Computed values

- LaCu2GeSi (space group I4mm), neutral Cu-on-La antisite, 25-atom cell, from the pure elements: vdW-DF3-opt2 (remark: doubtful: it includes the strain energy of another functional's geometry) ΔEf 4.9 eV
- BSe (boron monoselenide), neutral Se vacancy (VSe) in a sheet, 36-atom simulation cell, B-rich chemical potentials: WC (remark: doubtful: it includes the strain energy of another functional's geometry) ΔEf 4.0 eV